| compound | symmetry | case | functional | remark | result |
|---|---|---|---|---|---|
| Zn2Sn2PBiSb2 | C2, No. 5 | - | PET-OMAD-S (machine-learned potential) | - | heat of formation -0.01 eV per atom |
| YRh2Zn3 | P6/mmm, No. 191 | Ag_Rh center, on 1 of 12 sublattice sites | LDA | - | DOS within ~0.4 eV of EF 0.594 states/eV per atom |
| TiAuAl | F-43m, No. 216 | - | r2SCAN | - | lattice parameter along the a axis 6.068 Å |
| BaCu2O2 | I41/amd | Re substituting for Cu, 1 in 12 | r2SCAN | doubtful | ΔE_sub 2.98 eV |
| Ba2AuSn3 | Fmmm, No. 69 | Pt_Au center, on 1 of 4 sublattice sites | LDA | - | DOS within ~0.4 eV of EF 0.453 states/eV per atom |
| GaAl4N2As3 | R3m, No. 160 | (11-20) surface, 3.7 Å slab | r2SCAN | doubtful: the cells may differ in a second way, such as a distortion that only some of them made, so their differences needn't come from the stated change | theoretical bandgap energy 2.15 eV |
| Hf3ZrSe4H8 | R3m, No. 160 | - | PBEsol | - | V/N 11.7 Å3/atom |
| Au3Cu | P6_3/mmc, No. 194 | (0001) surface, 11.7 Å slab | WC | doubtful | DOS within ~0.2 eV of EF 0.344 states/eV per atom |
| FrK2H3 | P-3m1 | (11-20) surface, 8.3 Å film | HSE03 | doubtful: it includes the strain energy of another functional's geometry | specific surface energy 0.22 J m-2 |
| Li2BF5 | I4_1/amd, No. 141 | neutral V_B center, 32-atom simulation cell, with respect to the elemental phases | LDA | doubtful: it includes the strain energy of another functional's geometry | defect formation energy 14.44 eV |
| Pd4In3Al | P4/mmm, No. 123 | (110) surface, 6.6 Å slab | HSE06 | - | DOS within ~0.2 eV of EF 0.434 states/eV per atom |
| Co2Ni2GeSi3 | Fmm2 | (110) surface, 4.4 Å film | r2SCAN | doubtful | electron work function 4.86 eV |
| TiV3In2 | Amm2 | - | r2SCAN | - | heat of formation -0.01 eV per atom |
| Ge3Si6C | Imm2, No. 44 | neutral C_Ge center (site 2 of 3), cell size N_atoms = 50 | r2SCAN | - | average outward displacement of the defect's nearest neighbors -0.371 Å; largest atomic shift in the host crystal 0.373 Å |
| Pt2CuIn4 | R-3m, No. 166 | (11-20) surface, 10.7 Å slab | r²SCAN+SOC | doubtful: it includes the strain energy of another functional's geometry | specific surface energy 0.96 J m-2 |
| Tl2TiO3 | Pnma, No. 62 | (100) surface, 12.6 Å slab | N12-SX | - | ionization potential (IP) 5.51 eV |
| CdSiP2 | I-42d, No. 122 | Na_Cd center, on 1 of 8 sublattice sites | PBEsol | - | net spin magnetization integrated over the cell 0.926 μ_B; max. atomic spin moment ms 0.093 μ_B |
| Ag2SnS2Te | Cmc2_1, No. 36 | - | r2SCAN | doubtful: it includes the strain energy of another functional's geometry | heat of formation -0.25 eV per atom |
| Mg2YNi | - | (001) thin film, slab thickness of about 12 Å, indexed in the ordered cell, Mg atoms nearest the surface replaced with In | v2-sregTM | - | DOS within ~0.2 eV of EF 0.762 states/eV per atom |
| SrIn2I4 | C2/m, No. 12 | (001) surface, 16.4 Å slab | r2SCAN | - | theoretical bandgap energy 2.87 eV |
| Zr3PdCu2Al3 | P31m | neutral Cu-on-Al antisite, 27-atom cell | HISS | - | DOS within ~0.4 eV of EF 0.475 states/eV per atom |
| Sc4BiSb2 | I-42d, No. 122 | neutral V_Sb center, 28-atom simulation cell, with respect to the elemental phases | SOGGA | doubtful: it includes the strain energy of another functional's geometry | defect formation energy 3.84 eV |
| IrRh2Ni2Al5 | R3m, No. 160 | - | MACE-MPA-0 (machine-learned potential) | - | elastic stiffness c44 55.81 GPa; polycrystalline Poisson's ratio ν (Hill average) 0.335 |
| CrP2 | C2/m, No. 12 | (100) surface, 17.6 Å slab | HSE06 | - | theoretical bandgap energy 0.00 eV |